crystal  space group  case  theory  result
W4S7Se  Pm  -  r2SCAN+rVV10  calculated widest gap in the density of states around EF 0.950 eV; calculated energy of the lowest unoccupied state relative to the highest occupied state 0.950 eV
Tl3AsSe2S  Cm  (010) surface, 14.4 Å thick film  PBEsol  electron affinity χ 3.85 eV
AlGaO3  R3c  -  PBEsol  static dielectric constant ε0 12.6
SnSiGe2  P3m1  neutral Ge-on-Sn antisite defect (site 2 of 3), 36 atoms per supercell  PBEsol  average outward displacement of the defect's nearest neighbors -0.138 Å; displacement d_max of the most displaced host atom 0.155 Å